optPBE-vdW run on Ti6MoCu (space group I4/mmm), neutral Cu vacancy, 32-atom cell finished: average DOS within approximately ±0.4 eV of the Fermi level = 1.306 states/eV per atom
r2SCAN+D3(BJ) run on rhombohedral Nb3TaS8 (space group R3m) finished: D_calc = 5.102 g/cm^3, average nearest-neighbor distance = 2.455 angstrom, length of lattice vector a = 6.664 angstrom, c = 18.18 angstrom, average distance between Ta and its 6 nearest neighbours = 2.462 angstrom, average distance between Nb and its 6 nearest neighbours = 2.473 angstrom
GGA-PBEsol run on tetragonal PdCo3 (space group P4/mmm), Au at the Pd position, 1 out of 8 finished: average DOS within approximately ±0.4 eV of the Fermi level = 1.100 states/eV per atom, spin polarization near E_F = -66.93 %, total magnetization of the cell = 43.3 μB, maximum spin magnetic moment on a single atom = 1.791 μB
TASK run on orthorhombic PdScP (space group Pnma), (001) slab, 3.7 Å thick film finished: calculated E_g = 0.39 eV
AM05 run on hexagonal Ti2WC2Si (space group P6_3/mmc) finished: average DOS within approximately ±0.4 eV of the Fermi level = 0.472 states/eV per atom
HSE12 run on Pd9Cu2Bi (space group P4/mmm) finished: average DOS within approximately ±0.4 eV of the Fermi level = 0.436 states/eV per atom
SG4 run on monoclinic Sn3Ge13 (space group Cm), neutral vacant Ge site (site 4 of 13), 48-atom host supercell finished: average DOS within approximately ±0.4 eV of the Fermi level = 0.162 states/eV per atom
LDA run on MnGaGe (space group P4/nmm) finished: average DOS within approximately ±0.4 eV of the Fermi level = 0.719 states/eV per atom, spin polarization near E_F = -20.77 %, maximum spin magnetic moment on a single atom = 2.140 μB [experiment: ordered moment 1.66 μB (Cu2Sb type, for Mn, M(I) site)]
GGA-PBEsol run on tetragonal WV8 (space group I4/mmm), Cr at the vanadium position (14-fold site), 1 out of 24 finished: substitutional energy = -0.08 eV
r²SCAN run on Zn3SnSi2O9 (space group C2) finished: ΔE_f = -2.11 eV atom⁻¹
MS-B86bl run on orthorhombic PtCa2P (space group Amm2), (010) slab, 8.6 Å thick film (remark: doubtful: it includes the strain energy of another functional's geometry) finished: γ_surf = 0.81 J m-2
GGA-PBEsol run on cubic CoMnCrSi (space group F-43m) (remark: doubtful) finished: bulk modulus = 221 GPa
r2SCAN+D3(BJ)-ATM run on VWSn (space group I4/mmm), Ti substituting for V, 1 in 10 finished: average DOS within approximately ±0.4 eV of the Fermi level = 0.752 states/eV per atom
optPBE-vdW run on rhombohedral Ga4HgSb4Te (space group R3m), (11-20) slab, 4.4 Å thick film finished: EA = 4.08 eV
optB88-vdW run on orthorhombic AgRh4La2As3 (space group C222), Cu at the Rh position (site 2 of 3), 1 out of 12 finished: average DOS within approximately ±0.4 eV of the Fermi level = 0.569 states/eV per atom
r²SCAN run on trigonal CrMoWC3 (space group P3m1), neutral vacant Cr site, 24-atom host supercell (remark: doubtful: the average over energy may be far from the value at the Fermi level itself, and can even change the other way) finished: average DOS within approximately ±0.4 eV of the Fermi level = 0.343 states/eV per atom
HSE run on orthorhombic Co3IrSi2 (space group Pmc2_1), neutral antisite Co on the Ir sublattice, 24-atom supercell, elemental reference states (remark: doubtful: it includes the strain energy of another functional's geometry) finished: ΔE_f = 0.53 eV
r2SCAN+D3(BJ) run on orthorhombic AlMoSr4O8 (space group Cmmm), neutral vacant O site (next to 1 Al), 28-atom host supercell finished: average DOS within approximately ±0.4 eV of the Fermi level = 0.161 states/eV per atom, spin polarization near E_F = 93.26 %, total magnetization of the cell = 4 μB
r2SCAN+D3(BJ)+SOC run on hexagonal In2Pd4ZrHf (space group P-6m2) finished: average DOS within approximately ±0.2 eV of the Fermi level = 0.560 states/eV per atom
HSE run on Hf3S2SeTe3, neutral antisite Se on the Te sublattice in a sheet, 36-atom host supercell (remark: doubtful) finished: ionization potential = 5.25 eV
GGA-PBEsol run on rhombohedral GaCuPdBa (space group R3m) finished: average volume per atom = 22.6 Å3/atom
WC run on orthorhombic germanium(IV) selenide (GeSe2) (space group Fdd2) finished: calculated E_g = 1.57 eV [experiment: GeSe2 (amorphous): optical gap 2.25 eV]
LDA run on Ba2CaFeO6 (space group Fm-3m), (110) surface, 8.7 Å film (remark: doubtful: it includes the strain energy of another functional's geometry) finished: γ_surf = 1.39 J m-2
GGA-PBEsol run on orthorhombic NiRu4 (space group Immm), (001) slab, 13.1 Å thick film finished: vacuum work function = 4.58 eV
GGA-PBEsol run on Pt2Ti, thin (010)-oriented layer, approximately 8 Å thick, with Pd on the outermost Pt sites (remark: doubtful) finished: average DOS within approximately ±0.2 eV of the Fermi level = 0.969 states/eV per atom
GGA-PBEsol run on PbGaBO4 (space group Pnma), neutral B vacancy, 28-atom cell, from the pure elements finished: ΔE_f = 10.39 eV
SG4 run on Ir14PtAl3 (space group Pm), far pair (remark: doubtful: it includes the strain energy of another functional's geometry) finished: pair interaction energy (negative = attractive) = 0.165 eV
PET-OMAD-S (machine-learned potential) run on tetragonal Cu3CoTi4 (space group I4mm), neutral antisite Ti on the Cu sublattice (next to 4 Co, 4 Cu and 6 Ti), 32-atom supercell, elemental reference states finished: ΔE_f = 0.75 eV
HSE run on tetragonal PdMnNb2 (space group P4/mmm), Pt at the Pd position, 1 out of 8 finished: average DOS within approximately ±0.4 eV of the Fermi level = 0.442 states/eV per atom
r²SCAN run on coesite (silicon(IV) oxide) finished: ΔE_f = -3.04 eV atom⁻¹ [experiment: formation enthalpy -216.4 kcal/mol (coesite)]
PET-OMAD-S+D3(BJ) (machine-learned potential) run on trigonal HgAs2 (space group P-3m1) finished: lowest zone-centre optic mode frequency (negative when imaginary) = 69.51 cm^-1
HSE run on orthorhombic Ga2Ca2O5 (space group Ima2), P at the Ga position (6-fold site), 1 out of 8 finished: substitutional energy = 2.84 eV